Computed values

r2SCAN+rVV10 predicts that thallous selenide (Tl<sub>2</sub>Se) (space group P6<sub>3</sub>/mmc, no. 194) has a computed band gap of the free-standing monolayer of 1.86 eV. r2SCAN+rVV10 gives HoB3O6 (space group R-3) (remark: 4f levels left out) a computed band gap of the free-standing monolayer of 6.12 eV.